Calculated properties

crystal  space group  system  functional  remark  result
HfZr2TiO8  P-42m  -  DFT (PBE)  -  lattice constant a 5.101 Å; lattice constant c 5.089 Å
beta-diniobium nitride (11-20) surface  -  film thickness 7.8 Å  DFT (PBE)  -  density of states within about 0.2 eV of the Fermi level 0.681 states/eV per atom
zirconium(IV) nitride (Zr3N4)  I-43d  neutral Li interstitial defect (Li_i), 28-atom supercell, Zr-rich conditions  DFT (PBE)  doubtful: it includes the strain energy of another functional's geometry  formation energy 0.86 eV
Sn2ZrPtS4Se4  -  neutral Sn vacancy (VSn) in a sheet, 36-atom supercell  hybrid DFT (HSE06)  -  theoretical widest gap near the Fermi level 1.143 eV; theoretical gap between filled and empty levels 1.143 eV
tetragonal platinum(II) sulfide (101) surface  -  film thickness 18.3 Å  PBE0@PBE  -  ionization potential 6.74 eV
ZrSnTe  P4/nmm  -  DFT (PBE)  doubtful  density of states within about 0.2 eV of the Fermi level 0.217 states/eV per atom
AgNiSn2 (10-10) surface  P-3m1  film thickness 10.8 Å  DFT (PBE)  -  work function 4.25 eV
ordered Sb2Se1.5Te1.5  P2/m  -  r²SCAN+rVV10  -  formation energy -0.19 eV per atom
ordered Si0.5Ge0.5 (001) surface  C2/c  7.2 Å film with H-terminated surfaces  DFT (PBEsol)  -  ionization potential 4.49 eV
GeSe  -  sheet  MS2  -  ionization potential 4.62 eV
LiCuO2 (100) surface  C2/m  film thickness 7.5 Å  HSEsol  doubtful: the step to a band edge, which was taken from another method's bands, may not hold here  ionization potential 7.61 eV
ordered Hf0.25Zr0.25Ti0.5N (11-20) surface  R-3m  film thickness 6.3 Å  DFT (PBE)  -  work function 3.13 eV